{"compound": "Ir1 Ta4(100) surface", "space_group": "I4/m", "system": "10.7 Å thick film", "method": "HLE17", "calculated band gap [eV]": 0.0}